Simulation summary

Crystal & Space group & Case & Theory & Frequency at 50% cumulative lattice thermal conductivity [cm^-1] & Frequency at 90% cumulative lattice thermal conductivity [cm^-1] \\
\hline
manganotantalite (MnTa$_{2}$O$_{6}$) & - & T/K = 300 & r²SCAN+U & 56 & 182 \\
TbMoB4 & Pbam & at 600 K & DFT-r2SCAN & 87 & 189 \\
Sr$_{2}$GdO$_{4}$ & Pbam, No. 55 & T/K = 300 & DFT-r2SCAN & 59 & 151 \\
L12 Fe$_{3}$Ga & Pm$\bar{3}$m, No. 221 & T/K = 600 & DFT-r2SCAN & 151 & 232 \\
Sr$_{6}$InCr(BO$_{3}$)$_{6}$ & R$\bar{3}$, No. 148 & T/K = 600 & r²SCAN+U & 56 & 149 \\
LiMoRuGa & F$\bar{4}$3m, No. 216 & T/K = 300 & DFT-r2SCAN & 105 & 185 \\
Sr$_{3}$TiGe$_{2}$O$_{9}$ & P$\bar{3}$m1, No. 164 & T/K = 600 & DFT-r2SCAN & 105 & 349 \\
CaBi$_{2}$RuO$_{8}$ & P2/m, No. 10 & T/K = 300 & DFT-r2SCAN & 57 & 184 \\
Ga2CrSbO8 & Cmmm & at 600 K & r²SCAN+U & 101 & 264 \\
Ca$_{5}$VO$_{6}$ & C2/m, No. 12 & T/K = 300 & r²SCAN+U & 93 & 237 \\
Mg5Te4S & P3m1 & at 300 K & r²SCAN+rVV10 & 39 & 84 \\
SrI$_{2}$ & Pnma, No. 62 & T/K = 300 & r²SCAN+rVV10 & 22 & 62 \\